{"compound": "C28H38Cl2Cu2N2P2PtS2", "space_group": "P-1", "method": "r²SCAN+rVV10", "absolute value of the nuclear quadrupole coupling constant of sulfur [MHz]": 38.5, "highest nuclear quadrupole resonance frequency of sulfur [MHz]": 21.1, "Vzz(Cl) [×10²¹ V/m²]": -6.88, "electric field gradient asymmetry η at the chlorine nucleus": 0.15, "absolute value of the nuclear quadrupole coupling constant of chlorine [MHz]": 13.6, "highest nuclear quadrupole resonance frequency of chlorine [MHz]": 6.82}